Computed values

## ScGeTe3 in R-3
HSE results
calculated bandgap energy: 1.1 eV

## UZrC2 in I41/amd, neutral C vacancy
r²SCAN results
change in net spin moment caused by a single vacancy: 0.78 μ_B

## PrRhGe2 in Cmcm, (111) surface
r²SCAN results
surface energy γ: 1.3 J/m^2

## Sr12PbBi5PtSc5O36(010) surface in P1
r²SCAN results
remark: may be polar
surface energy γ: 1.2 J/m^2

## Bi10MnTe7 in C2/m
r2SCAN+rVV10 results
V/N: 34 Å³ per atom

## YbRh2Ge2 in P4/nmm, (103) surface
GGA-PBEsol results
surface energy γ: 1.4 J/m^2

## CoIr2Te3I3 in P42/mmc, no spin
r²SCAN results
crystal density: 7.86 g/cm3
cohesive energy per atom: 3.46 eV/atom
DOS at the Fermi level: 0.171 per eV per atom

## Tl6AgBa14F46 in P-3
r²SCAN results
enthalpy of formation: -3.4 eV/atom

## Ti2V2C3 in C2/m
r²SCAN results
B_0: 214 GPa

## scandium oxyhydroxide (ScO(OH)) in I4/m
r²SCAN results
calculated bandgap energy: 3.9 eV

## Ga2Zr7N7 in P4/nmm
r²SCAN results
magnetization M: 0.0 μ_B/atom

## CaLaAlO4 in Pnma
HSE results
magnetization M: 0.0 μ_B/atom

## LaY(BO3)2 in Pmn21, (120) surface
r²SCAN results
surface energy γ: 0.8 J/m^2

## Cu2Ga2W3MoO16 in P1
a search for surface states (r2SCAN) results
remark: the crystal distorts in a learned potential
calculated extent of unoccupied surface states into the band gap: 1.59 eV
calculated in-gap extent of occupied surface states above the bulk VBM: 0.44 eV
calculated combined extension of occupied and unoccupied surface states into the gap: 2.03 eV

## AgS in P63/mmc
r2SCAN+rVV10 results
magnetization M: 0.0 μ_B/atom

## ZnBeS2 in I-42d
r2SCAN+rVV10 results
calculated derivative of the energy gap with respect to ln V: 2.41 eV
pressure derivative of the band gap: -26.9 meV per GPa
calculated derivative of the smallest direct bandgap with respect to ln V: 2.41 eV

## PbBi in Cmcm, (110) surface
optB86b-vdW results
E_vac − E_F: 4.0 eV

## W3TeF16 in P-1, no spin
r2SCAN+rVV10 results
crystal density: 5.29 g/cm3
cohesive energy per atom: 4.75 eV/atom

## SnGe2O4 in Pbam
r²SCAN results
crystal density: 5.63 g/cm3
energy relative to competing phases: 79 meV atom⁻¹
cohesive energy per atom: 4.70 eV/atom

## BaNdFeO4 in Pnma
r2SCAN+U results
rigidity modulus: 59 GPa
modulus of elasticity: 153 GPa

## Sr2PtO3 in Imm2
r2SCAN+rVV10 results
rigidity modulus: 62 GPa
modulus of elasticity: 157 GPa

## Cu2MgTiO4 in C2/c
r²SCAN results
rigidity modulus: 55 GPa
modulus of elasticity: 147 GPa

## lanthanum(III) molybdate (La2Mo3O12) in C2/c
r²SCAN results
crystal density: 4.87 g/cm3
energy relative to competing phases: -7 meV atom⁻¹
cohesive energy per atom: 6.20 eV/atom
experiment: density = 4.77 g/cm³ (given as specific gravity)

## Sr4SiTeSe in Pnma
r2SCAN+rVV10 results
V/N: 34 Å³ per atom